Simulation summary

r2SCAN molecular dynamics run on rearranged form of bare monoclinic HfO2(001), then modified (O replaced by 2 F: 2.8 per nm²), recoil ejection of Hf from the surface, kick along the outward normal to the Hf atom, which has 4 Hf-O and 2 Hf-F bonds to the surface and lies 1.21 Å below the highest atom, 1.06 nm² cell at 0 K, one trajectory after a recoil of 17.24 eV, the departing fragment being the kicked atoms with any ligands that hung on them, less any that have broken away finished: magnetic moment within the departing fragment's atomic spheres (at 145.09 fs) = 0.00 μB, magnetic moment within the departing fragment's atomic spheres (at 188.08 fs) = 0.00 μB